{"compound": "bixbyite In2O3", "space_group": "Ia-3", "system": "N on O's site next to N on O's site, charge +3, spin 1/2, about C1 symmetry, nucleus: In with 5 O at 2.09 to 2.20 Å and 1 N at 2.45 Å, 2.45 Å from the atom with the most spin", "method": "PBEsol on HSE06 geometries", "quadrupolar coupling constant CQ of ¹¹⁵In [MHz]": 235, "Voronoi atomic spin population ρ [electrons]": 0.029}
{"compound": "InGaZnO₄", "space_group": "P2/m, monoclinic", "system": "V_O-N_O associate, Ga and Zn ordered in rows, charge 0, spin 1/2, on the O site with 2 Ga and 2 Zn at a mean 1.99 Å and the O site with 2 Ga and 2 Zn at a mean 2.03 Å, about C1 symmetry, nucleus: In with 6 O at 2.16 to 2.24 Å, 4.85 Å from the atom with the most spin", "method": "HSE06", "remark": "this charge is never the stable one", "quadrupolar coupling constant CQ of ¹¹⁵In [MHz]": 187, "asymmetry of the EFG tensor": 0.54, "Voronoi atomic spin population ρ [electrons]": 0.002, "s-projected spin magnetization within the atom's PAW sphere [electrons]": 0.001}